DFT results

Al2O3 (amorphous, bare surface), reaction [C6H5N]H* + Ru(EtCp)2 → [C6H5N]Ru(EtCp)* + EtCpH (Ru(EtCp)2 = bis(ethylcyclopentadienyl)ruthenium) at a full inhibitor layer of aniline (bound by aniline → C6H6N* + H*; 2.7 per nm²), less one molecule per cell,, surface cell area 1.11 nm² by rev-vdW-DF2//r2SCAN+rVV10 (remark: not checked against measurements; one patch of a glass that a learned potential made) → E_TS relative to the separated reactants 2.51 eV, reaction energy from the separated reactants to the adsorbed products 1.22 eV, reaction energy including product desorption, relative to the separated reactants 1.88 eV
amorphous HfO2 with 6.7 F per nm², reaction [C2H6N]* + MoO2Cl2 → Cl* + [C2H6N]MoO2Cl at a full inhibitor layer of (dimethylamino)trimethylsilane (bound by SiMe3(NMe2) + F* → C2H6N* + SiC3H9F; 2.5 per nm²), less one molecule per cell,, 1.19 nm² cell by HSE06-D3(BJ)//r2SCAN+rVV10 (remark: not checked against measurements; one patch of a glass that a learned potential made; the slab has a lower form) → E_TS relative to the separated reactants 0.71 eV, E_a from the adsorbed state 2.20 eV